Calculated properties

With rev-vdW-DF2, we obtain for the reaction PFO* → PF* + O* on Ru(0001) an O-P separation at the saddle point for the dissociating bond of 2.04 Å, a magnitude of the TS imaginary frequency with the slab atoms held fixed of 351 cm-1, a net adsorbate charge at the transition state from Bader analysis of -0.67 e and a ZPE(TS) − ZPE(reactant state) of -0.04 eV. With rev-vdW-DF2, we obtain for the surface reaction POF3_ads → PF3_ads + O_ads on single-crystal Rh(211) an O-P separation at the saddle point for the dissociating bond of 2.12 Å, a magnitude of the TS imaginary frequency with the slab atoms held fixed of 191 cm-1, a net adsorbate charge at the transition state from Bader analysis of -0.67 e and a ZPE(TS) − ZPE(reactant state) of -0.02 eV.